First-principles data

(11-20)-oriented CuScOS surface (R-3m, #166), 9.0 Å film; HSE06 hybrid DFT; average nearest-neighbor distance ⟨dNN⟩: 2.126 Å; film thickness (nucleus to nucleus): 8.476 Å; smallest interatomic separation: 1.987 Å
Y3MgN, (10-10)-oriented film, about 8 Å thick ({211} on the underlying cubic axes), with Lu for the outermost Y; DFT (PBEsol); average nearest-neighbor distance ⟨dNN⟩: 2.404 Å; thickness between the outermost atoms: 7.501 Å; minimum distance d_min from a substitution site to any atom in the rest of the slab: 2.033 Å